With DFT (PBEsol), we obtain for TaW₂N₃ (space group P4/mmm) a volume of 12 Å³/atom.